DFT results

bare Co(0001), surface Co atom (bonded to 9 Co, and to Si and I of the adsorbate; 0.1 Å above the adsorbate-free surface's top heavy atom; one of 2 alike) beside reacted SiI4 (split into Si (on Co) and 4 × I (on Co)), coverage 1.19 per nm²; PBEsol ΔSCF on r²SCAN+rVV10 geometries (remark: its lab check passed, but had no case like this; its calibration, in a metal, may not carry over; other products may be lower; about the mean of a spin-split line); Co 2p3/2 binding energy (referenced to the Fermi level, calibrated to one measured line): 778.17 eV